Formula; Symmetry; System; Method; Remark; Highest stable charge state q_max [e]; Most negative stable charge state [e]
o-HfO2; No. 29; Zr replacing Hf (Zr_Hf); HSE06; shallow levels aren't counted; 0; -1